Simulation summary

Al1 Ir4 Sc3 (space group Pmmm), 193Ir Mössbauer resonance / r²SCAN / mean isomer shift δ with respect to metallic iridium: 0.57 mm/s
Cu1 Sn1 Te3 Y1 (space group Pnma) / r2SCAN+rVV10 shifted to the HSE06 gap / refractive index along the a axis at 589 nm: 5.05 / b-axis refractive index at 589 nm: 5.20 / refractive index at 589 nm for light polarized along c: 5.11
Nb3 Ni1 O24 P6 (space group P1) / r2SCAN+U / hole effective mass at 6° from the normal to the ac plane: 3.3 m₀ / mh at 4° to [001]: 8.3 m₀ / effective hole mass along a direction 5° from the a axis: 18 m₀
C₁₂H₂₁ClN₂O (space group P-1) / r2SCAN+rVV10 / EFG tensor eigenvalue Vzz for O: -12.8 ×10²¹ V/m² / quadrupole asymmetry parameter for oxygen: 0.88 / O NQCC (absolute value): 7.91 MHz / position of the highest-frequency peak in the oxygen NQR spectrum: 2.13 MHz / EFG tensor eigenvalue Vzz for Cl: 3.55 ×10²¹ V/m² / quadrupole asymmetry parameter for chlorine: 0.79
BaGeSb (space group P-6m2) / r2SCAN+rVV10 / electronic density of states N(EF) with SO coupling: 0.43 per eV per atom
Mn1 O24 P6 Zr4 (space group R-3) / r2SCAN+U / n-type DOS effective mass: 4.6 m₀ / effective conduction band density of states (300 K): 2.4e+20 cm^-3 / E(next same-spin CB) − E(lowest CB): 0.28 eV / energy of the opposite-spin conduction band minimum above the CBM: 0.27 eV / effective mass (holes): 4.8 m₀ / m*_DOS,h: 7.6 m₀
P3 Pd5 Sr1 (space group Cmcm) / r²SCAN / n(Pd 4d) per atom summed over filled states: 9.2 / band center ε_4d − EF of occupied Pd states: -3.69 eV / n(P 3p) per atom summed over filled states: 3.7 / band center ε_3p − EF of occupied P states: -4.44 eV
La1 Pd1 Sn2 (space group Cmcm) / r²SCAN / electronic density of states N(EF) with SO coupling: 0.42 per eV per atom
Cl5 Cs1 Pu1 (space group Immm) / r2SCAN+U / ΔHf: -2.1 eV/atom
Au1 Ta1 Zr2 (space group Pmmm) / r²SCAN / shortest Zr–Ta distance: 2.96 Å / shortest Zr–Au distance: 2.98 Å
ordered Ge₀.₄₃₇₅Si₀.₅₆₂₅ (space group Pm) / r²SCAN / E_above_hull: 8 meV/atom / E_coh: 4.31 eV/atom / D_calc: 3.73 g/cc
Al1 C1 Hf1 Ti2 (space group P4/mmm) / r²SCAN / volume per atom: 16 Å³/atom
Au2 Ge2 La1 (space group P4/nmm) / r²SCAN / product of resistivity and electron mean free path along the least favourable axis: 34.0 ×10⁻¹⁶ Ω m²
Ga1 Ni5 Pt6 (space group Immm) / r²SCAN / net magnetic moment μ: 0.5 μ_B/atom
Al1 B1 Rb2 S4 (space group Fddd) / r2SCAN+rVV10 / EFG tensor eigenvalue Vzz for Rb: 5.07 ×10²¹ V/m² / quadrupole asymmetry parameter for rubidium: 0.44 / Rb NQCC (absolute value): 16.4 MHz / position of the highest-frequency peak in the rubidium NQR spectrum: 8.45 MHz / EFG tensor eigenvalue Vzz for Al: -0.84 ×10²¹ V/m² / quadrupole asymmetry parameter for aluminum: 0.27
Br8 H2 Pu1 Tl1 (space group P-1) / r2SCAN+rVV10 / elastic constant C11: 16.3 GPa / elastic constant C12: 6.2 GPa / elastic constant C13: 7.7 GPa / elastic constant C22: 18.5 GPa / elastic constant C23: 7.6 GPa / elastic constant C33: 24.1 GPa
Ag1 As1 Pd6 (space group C2/m) / r²SCAN / ΔHf: -0.2 eV/atom
Ba2 Ga1 N1 Sb1 (space group P2₁/m) / r2SCAN+rVV10 / ΔHf: -0.9 eV/atom
Ca1 Pt5 (space group P6/mmm) / r²SCAN / plasma frequency ωp: 5.02 eV / RMS Fermi velocity: 5.86 ×10⁵ m/s / electrical resistivity times electron MFP: 12.3 ×10⁻¹⁶ Ω m² / minimum plasma frequency: 4.72 eV / maximum plasma frequency: 5.56 eV / ρλ product along the best axis: 9.21 ×10⁻¹⁶ Ω m²
D022 TiAl₃ / r²SCAN / absorption cross section per unit volume of a small sphere in water from 400 to 700 nm: 8.7 μm²/μm³ / absorption cross section per unit volume of a small sphere in water from 700 to 1350 nm: 4.7 μm²/μm³
Hf4Ag3Au (space group P4mm) / r²SCAN / n(Hf 5d) per atom summed over filled states: 3.1 / band center ε_5d − EF of occupied Hf states: -1.87 eV / n(Ag 4d) per atom summed over filled states: 9.7 / band center ε_4d − EF of occupied Ag states: -5.49 eV / n(Au 5d) per atom summed over filled states: 9.5 / band center ε_5d − EF of occupied Au states: -5.30 eV
LaV2O6(IO3) (space group Pbcm) / r²SCAN / electron effective mass along [001]: 1.8 m₀
Sr4Au2Zn (space group R-3m) / r²SCAN / interband ε2 at 0.5 eV: 43 / interband ε2 at 0.75 eV: 38 / interband ε2 at 1 eV: 21 / interband ε2 at 1.25 eV: 17 / interband ε2 at 1.5 eV: 11 / interband ε2 at 2 eV: 5.9
Al1 Ba1 Ir1 Zn2 (space group P4/mmm) / r²SCAN / orbital-resolved DOS at EF for Ba 5d (eV⁻¹ per Ba atom): 0.78 / orbital-resolved DOS at EF for Ir 5d (eV⁻¹ per Ir atom): 0.14 / orbital-resolved DOS at EF for Zn 3d (eV⁻¹ per Zn atom): 0.007 / orbital-resolved DOS at EF for Al 3p (eV⁻¹ per Al atom): 0.18
Al1 In2 Se6 Y1 (space group C2/c) / r2SCAN+rVV10 shifted to the HSE06 gap / long-wavelength index of refraction: 2.56 / ε_inf: 6.55 / index of refraction n for 589 nm light: 2.82 / long-wavelength refractive-index anisotropy: 0.120 / birefringence Δn at 589 nm: 0.150 / direct absorption onset at α = 1 μm⁻¹: 2.42 eV
Fe4 Ge4 Tm3 (space group Immm) / r²SCAN (remark: 4f moments left out) / relative change in magnetic moment per unit volumetric strain, (dM/M)/(dV/V): 0.72 / bulk modulus −V(∂P/∂V): 107 GPa
Rh3 Sc2 Zr1 (space group P4/mmm) / r²SCAN / ΔHf: -1.0 eV/atom
Ag1 Br8 Pu2 Rb1 (space group P2/m) / r2SCAN+rVV10 / size of the spin moment per plutonium atom with spin-orbit interaction included: 4.62 μB
Ir1 La1 Si2 (space group R-3m) / r²SCAN / volume per atom: 19 Å³/atom
B4 Nb1 Y1 (space group P6/mmm) / r²SCAN / B–B nearest-neighbor distance: 1.82 Å / shortest Nb–B distance: 2.46 Å / shortest Y–B distance: 2.69 Å
N6 Nb1 Y3 Zr2 (space group C2/m) / r²SCAN / Nb NQCC (absolute value): 11.2 MHz / position of the highest-frequency peak in the niobium NQR spectrum: 1.86 MHz
Cu1 Pd1 Ta3 (space group I4mm) / r²SCAN / absorption cross section per unit volume of a small sphere in water from 400 to 700 nm: 11 μm²/μm³ / absorption cross section per unit volume of a small sphere in water from 700 to 1350 nm: 5.0 μm²/μm³